First-principles data

A neutral Sb-on-Bi antisite in BiSbSeTe2 in R3m (under +2.4% of biaxial strain in the (0001) plane, 35-atom cell, from the pure elements) was studied in MACE-MPA-0+D3(BJ) (machine-learned potential), where its formation energy equals 0.33 eV. Neutral phosphorus on the zinc site in chalcopyrite zinc silicon phosphide (32-atom supercell, referenced to the pure elements) was studied in DFT-LDA (remark: doubtful), where its formation energy equals 2.94 eV. Neutral tellurium on the sulfur site in Sn3STe2 in P-3m1, trigonal (24-atom supercell, referenced to the pure elements) was studied in LAK (remark: doubtful: it includes the strain energy of another functional's geometry), where its formation energy equals 0.89 eV. Within GGA-PBEsol, neutral molybdenum on the titanium site in MoTiN2 in P-3m1, trigonal (36-atom supercell, referenced to the pure elements) is found to have a formation energy of 1.77 eV. A neutral Cu-on-Al antisite in Cu2AlSn in P-6m2 (32-atom cell, from the pure elements) was studied in PET-OMAD-S (machine-learned potential), where its formation energy equals 1.14 eV. Within DFT-LDA, a neutral silicon vacancy defect (site 5 of 6) in Si2CGe in P3m1, trigonal (36-atom supercell, referenced to the pure elements) (remark: doubtful: it includes the strain energy of another functional's geometry) is found to have a formation energy of 2.83 eV. A neutral La interstitial in LaB6 in Pm-3m (28-atom cell, La-rich) was studied in GGA-PBE, where its formation energy equals 10.02 eV. Neutral sulfur on the germanium site (next to 6 Se) in GeSSe in P-3m1, trigonal (54-atom supercell, referenced to the pure elements) was studied in PBE+D3(BJ), where its formation energy equals 1.06 eV. Within GGA-PBE, a neutral Cr vacancy in WMo2CrN4 in P3m1 (32-atom cell, from the pure elements) (remark: doubtful) is found to have a formation energy of 1.14 eV. A neutral yttrium vacancy defect (site 1 of 2) in NbTaY2O8 in C2, monoclinic (24-atom supercell, referenced to the pure elements) was studied in r²SCAN, where its formation energy equals 15.74 eV. Neutral aluminum on the copper site in 2H-copper aluminum oxide in P63/mmc, hexagonal (32-atom supercell, referenced to the pure elements) was studied in GGA-PBEsol, where its formation energy equals -0.53 eV. Within PBEsol+D3(BJ), a neutral zinc vacancy defect (site 1 of 4) in ordered Mg0.2Zn0.8O in R3m, rhombohedral (30-atom supercell, referenced to the pure elements) (remark: doubtful: it includes the strain energy of another functional's geometry) is found to have a formation energy of 6.19 eV. Within DFT-LDA, a neutral Sr vacancy in SrZrN2 in R-3m (28-atom cell, from the pure elements) is found to have a formation energy of 4.80 eV. A neutral interstitial oxygen atom in Al2CTe in R3m, rhombohedral (64-atom supercell, referenced to the pure elements) was studied in GGA-PBEsol, where its formation energy equals -2.59 eV. A neutral silicon vacancy defect (next to 1 C) in Si3CGe2 in P3m1, trigonal (24-atom supercell, referenced to the pure elements) was studied in PET-OMat-S (machine-learned potential), where its formation energy equals 1.86 eV. A neutral Zr-on-Nb antisite in ZrTaNb2N4 in P-6m2 (32-atom cell, from the pure elements) was studied in r²SCAN, where its formation energy equals -1.13 eV. A neutral N vacancy (site 3 of 4) in B3N2P in Cm (36-atom cell, from the pure elements) was studied in GGA-PBEsol, where its formation energy equals 2.98 eV. Within GGA-PBEsol, a neutral oxygen interstitial in Ta2LiKO6 in R3, rhombohedral (30-atom supercell, referenced to the pure elements) is found to have a formation energy of 0.91 eV. Within SCAN, a neutral gallium vacancy defect in Al2GaInO6 in R3, rhombohedral (40-atom supercell, referenced to the pure elements) (remark: doubtful: it includes the strain energy of another functional's geometry) is found to have a formation energy of 8.80 eV. Within GGA-PBEsol, a neutral strontium vacancy defect in NbSrKPO6 in F-43m, cubic (40-atom supercell, referenced to the pure elements) is found to have a formation energy of 2.28 eV. Within GGA-PBE, a neutral cadmium vacancy defect (site 5 of 5) in ordered CdS0.6Se0.4 in R3m, rhombohedral (30-atom supercell, referenced to the pure elements) is found to have a formation energy of 3.77 eV. A neutral B vacancy in AlB2-type TiB2 in P6/mmm (24-atom cell, B-rich) was studied in DFT-LDA (remark: doubtful: it includes the strain energy of another functional's geometry), where its formation energy equals 3.97 eV. Within GGA-PBE, a neutral cobalt vacancy defect in Al5Co in P2/m, monoclinic (Co-rich limit, 24-atom supercell under +2% (001) biaxial strain ({111} of the parent cubic lattice)) is found to have a formation energy of 1.53 eV. A neutral lattice vacancy (site 1 of 2) in silicon-XII (32-atom supercell, referenced to the pure elements) was studied in DFT-LDA (remark: doubtful: it includes the strain energy of another functional's geometry), where its formation energy equals 2.89 eV. A neutral O interstitial in TiTaWN3 in P3m1 (24-atom cell, from the pure elements) was studied in LAK (remark: doubtful: it includes the strain energy of another functional's geometry), where its formation energy equals 4.00 eV. Within DFT-LDA, a neutral Ge vacancy (site 9 of 15) in SiGe15 in P3m1 (48-atom cell, Ge-rich) (remark: doubtful: it includes the strain energy of another functional's geometry) is found to have a formation energy of 2.88 eV. A neutral aluminum vacancy defect (site 1 of 2) in Al2Ga3InN6 in Cm, monoclinic (36-atom supercell, referenced to the pure elements) was studied in PET-OMat-S+D3(BJ) (machine-learned potential), where its formation energy equals 9.62 eV. Within RPBE, neutral antimony on the ruthenium site in half-Heusler RuTaSb (24-atom supercell, referenced to the pure elements) (remark: doubtful: it includes the strain energy of another functional's geometry) is found to have a formation energy of 8.09 eV. A neutral interstitial fluorine atom in NaRbH2O2 in Pm, monoclinic (36-atom supercell, +1% in-plane biaxial strain, (001)-oriented in the ordered crystal's frame, pure-element reservoirs) was studied in GGA-PBE, where its formation energy equals -2.04 eV. Within GGA-PBE, neutral selenium on the platinum site in PtSeTe in P3m1, trigonal (27-atom supercell, referenced to the pure elements) is found to have a formation energy of 1.55 eV. Neutral gallium on the aluminum site (site 1 of 2) in ordered Ga0.75Al0.25Sb in Cm, monoclinic (32-atom supercell, referenced to the pure elements) was studied in PET-MAD-S 1.6 (machine-learned potential), where its formation energy equals 0.03 eV. Within GGA-PBE, a neutral nitrogen vacancy defect (site 1 of 3) in ordered Sc0.75In0.25N in Fmmm, orthorhombic (32-atom supercell, referenced to the pure elements) is found to have a formation energy of 2.06 eV.